Within DFT (r2SCAN), the (130) surface of BaCu4S4 (I4/m) is found to have an electron work function of 4.99 eV.
Within DFT (r2SCAN), the Y3Ir3Al (021) surface (Cmcm, #63) is found to have an electron work function of 2.99 eV.
the Zr5PdSb3 (0001) surface (P6_3/mcm, #193) was studied in DFT (r2SCAN), where its electron work function equals 3.27 eV.
the HfMoO4 (001) surface (P2_1/c, #14) was studied in r2SCAN+rVV10, where its electron work function equals 4.79 eV.
Within DFT (r2SCAN), the Hf2NbSi2 (210) surface (P4/mbm, #127) is found to have an electron work function of 4.11 eV.
the Fe4CoSiB2 (102) surface (I4/mcm, #140) was studied in DFT (r2SCAN), where its electron work function equals 4.66 eV.
Within DFT (r2SCAN), the La5IrSe4 (110) surface (I4/mmm, #139) is found to have an electron work function of 2.51 eV.
the Zr5SnSb3 (11-22) surface (P6_3/mcm, #193) was studied in DFT (r2SCAN), where its electron work function equals 3.94 eV.